First-principles data

silicon phosphide (R-3m), at a pressure of 3 GPa; r²SCAN+D3(BJ); ΔV/V -6.304 %